Calculated properties

* GeSe with an amorphous structure, reaction Ge-Se + CH3OH → Ge-OCH3 + H-Se of one molecule with one Ge-Se bond, at one 2.41 Å bond picked for a low transition state and for a low product, with the attacked Ge bonded to 1 Se and 3 Ge, and the leaving Se to 2 Ge at an angle of 113° to the bond: PBE0-D3(BJ) on r2SCAN+rVV10 geometries (remark: not checked against measurements; a learned potential made the glass) energy of the molecule beside the bond before it reacts (relative to the free gas and the empty glass) -0.79 eV
* reaction SiH* → H* + Si* on Si-terminated Mo3Si(110) precovered with 8.9 C per nm², 1.35 nm² of surface per periodic cell: harmonic transition-state theory on rev-vdW-DF2 (remark: this method missed its lab check on clean surfaces' barriers; the surface itself rearranges; the layer rearranges into a higher form than its reference, and a lower one may exist; an adsorbed atom has sunk below the surface; an adsorbed state may be short-lived; the barrier may be far too high, as the path may not begin at the reactant's lowest pose; may include a further rebuilding of the surface) log10 of the backward rate constant in s⁻¹ (300 °C, per site at unit coverages) 3.3
* rock-salt MgO, vanadium at the magnesium position, charge +1, spin 1, about D4h symmetry, nucleus: O with 1 V at 2.02 Å and 5 Mg at 2.13 to 2.21 Å, 2.02 Å from the atom with the most spin, mean of 4 alike: r2SCAN on HSE06 geometries net spin on the atom (in its Voronoi cell) 0.015 electrons
* protonolysis reaction PtF$_6$(g) + N$_2$H$_4$(g) → Pt(NH$_2$NH)F$_5$(g) + HF(g): ωB97M-V//ωB97X-D3(BJ) (remark: this method missed its lab check on activation energies; strong spin-orbit coupling is left out) activation enthalpy at 298 K (from separated reactants, triplet path) -201.2 kJ/mol
* amorphous InGaZnO4 (cooled at 3 K/ps), O atom (bonded to 2 In, 1 Ga and 1 Zn; 3.57 Å from the defect) at interstitial H (charge +1; as a hydroxyl; nearest metals Ga at 2.4 Å, Zn at 2.5 Å, In at 2.6 Å, In at 3.1 Å and Zn at 3.1 Å): HSE06 on r2SCAN geometries (remark: such values missed their lab check; a learned potential made the glass) quadrupole coupling C_Q of ¹⁷O -3.11 MHz
* interstitial H in amorphous In-Zn-O with an In/Zn atomic ratio of 1/3, number of atoms: 153, sample index: 4: r2SCAN + transition-state theory (remark: a learned potential made the glass; not checked against measurements) ratio of the proton's diffusivity to the deuteron's (at 100 °C) 1.6
* clean amorphous Al$_2$O$_3$ surface, surface O atom (bonded to 3 Al, and to Ga of the adsorbate; 0.5 Å below the adsorbate-free surface's top heavy atom) beside reacted GaMe3 (split into C2H6Ga (on O) and CH3 (on Al)), 0.90 nm⁻² coverage: r2SCAN on r2SCAN+rVV10 geometries (remark: one small patch, and a learned potential made the glass; other products may be lower) Bader charge of O (ground state) -1.63 e, Bader charge of O (with the core hole, counting its charge) -0.95 e
* w-AlN, Va$_{N}$-Zr$_{Al}$ complex, charge -1, spin 1/2, about Cs symmetry, nucleus: N with 4 Al at 1.85 to 1.94 Å, 3.71 Å from the atom with the most spin, mean of 2 alike: HSE06 net p spin on the atom (in its PAW sphere) 0.005 electrons